Within r²SCAN, In17Sb9S74 glass is found to have a static dielectric constant ε_0 of 11.712.
Within r²SCAN, amorphous Ga24Sb9Se67 is found to have a static dielectric constant ε_0 of 15.176.
amorphous Sb17Ga7Se76 was studied in r²SCAN, where its static dielectric constant ε_0 equals 15.421.
amorphous Sb32S68 was studied in r²SCAN, where its static dielectric constant ε_0 equals 13.779.
Ga12Te14Se74 glass was studied in r²SCAN, where its static dielectric constant ε_0 equals 13.650.
As16Sb16Se15S53 glass was studied in r²SCAN, where its static dielectric constant ε_0 equals 10.675.
amorphous As10Se62Te28 was studied in r²SCAN, where its static dielectric constant ε_0 equals 12.563.
As17Te83 glass was studied in r²SCAN, where its static dielectric constant ε_0 equals 25.911.
amorphous Bi52Al32Zr16 oxide was studied in r²SCAN (remark: a learned potential made the glass), where its static dielectric constant ε_0 equals 21.672.
amorphous Bi53Ti29La18 oxide was studied in r²SCAN (remark: a learned potential made the glass), where its static dielectric constant ε_0 equals 27.445.
Within r²SCAN, (Bi2O3)0.429(BaO)0.571 glass (remark: a learned potential made the glass) is found to have a static dielectric constant ε_0 of 17.899.
amorphous Sb12In11Te77 was studied in r²SCAN, where its static dielectric constant ε_0 equals 29.880.
Ge7Te20Se73 glass was studied in r²SCAN, where its static dielectric constant ε_0 equals 11.486.
Ga21Te79 glass was studied in r²SCAN, where its static dielectric constant ε_0 equals 26.942.
amorphous As12Te88 was studied in r²SCAN, where its static dielectric constant ε_0 equals 30.749.
(Ta2O5)0.5(Bi2O3)0.318(TiO2)0.182 glass was studied in r²SCAN (remark: a learned potential made the glass), where its static dielectric constant ε_0 equals 24.649.
Within r²SCAN, Sb33Te22Se45 glass is found to have a static dielectric constant ε_0 of 25.245.
Within r²SCAN, Sb16Te44Se40 glass is found to have a static dielectric constant ε_0 of 29.525.
Within r²SCAN, (ZrO2)0.317(PbO)0.251(Bi2O3)0.093(TeO2)0.339 glass (remark: a learned potential made the glass) is found to have a static dielectric constant ε_0 of 21.576.
Within r²SCAN, (Bi2O3)0.491(Ga2O3)0.194(Ta2O5)0.167(PbO)0.148 glass (remark: a learned potential made the glass) is found to have a static dielectric constant ε_0 of 25.240.
amorphous Ti56Ta25Bi19 oxide was studied in r²SCAN (remark: a learned potential made the glass), where its static dielectric constant ε_0 equals 25.877.
amorphous Sb34Se37S29 was studied in r²SCAN, where its static dielectric constant ε_0 equals 18.405.
Within r²SCAN, amorphous Bi63W37 oxide (remark: a learned potential made the glass) is found to have a static dielectric constant ε_0 of 20.801.
Within r²SCAN, (Al2O3)0.58(Bi2O3)0.42 glass (remark: a learned potential made the glass) is found to have a static dielectric constant ε_0 of 18.267.
Within r²SCAN, amorphous C94Si6 at 3.417 g/cm³ (remark: a learned potential made the glass; this method missed its lab check) is found to have a static dielectric constant ε_0 of 10.123.
Sb38Se57S5 glass was studied in r²SCAN, where its static dielectric constant ε_0 equals 22.435.
amorphous Sb19Se81 was studied in r²SCAN, where its static dielectric constant ε_0 equals 11.901.
(Bi2O3)0.527(TeO2)0.473 glass was studied in r²SCAN (remark: a learned potential made the glass), where its static dielectric constant ε_0 equals 28.864.
Within r²SCAN, (SiO2)0.322(Bi2O3)0.111(TiO2)0.222(TeO2)0.344 glass (remark: a learned potential made the glass) is found to have a static dielectric constant ε_0 of 15.798.
Within r²SCAN, As14Te86 glass is found to have a static dielectric constant ε_0 of 26.241.
Sb14Te86 glass was studied in r²SCAN, where its static dielectric constant ε_0 equals 33.646.
Within r²SCAN, Sb22Te65Se13 glass is found to have a static dielectric constant ε_0 of 33.959.